Computed values

hexagonal Y₂O₂S (01-11) surface
functional: r²SCAN+rVV10
specific surface energy: 0.98 J/m^2

β-Nb₂N (10-11) surface
functional: DFT-PBEsol
specific surface energy: 2.89 J/m^2

Ru₄TaSc₃ (211) surface (space group Im-3m)
functional: DFT (r2SCAN)
specific surface energy: 2.47 J/m^2

Ni₄ScP₂ (110) surface (space group P4₂/mnm), without spin polarization
functional: DFT (r2SCAN)
specific surface energy: 1.98 J/m^2

HfZn₂O₄ (100) surface (space group P4₁22)
functional: DFT (r2SCAN)
specific surface energy: 0.98 J/m^2

rocksalt NbC (100) surface (space group Fm-3m)
functional: DFT (r2SCAN)
specific surface energy: 1.54 J/m^2
expt.: NbC (Fm-3m): mean surface energy = 2.35 J/m²

CuCsO (100) surface (space group Cmcm)
functional: DFT (r2SCAN)
specific surface energy: 0.25 J/m^2

Zn2BeO3 (space group Cmc21), (110) surface
functional: r²SCAN+rVV10
specific surface energy: 1.48 J/m^2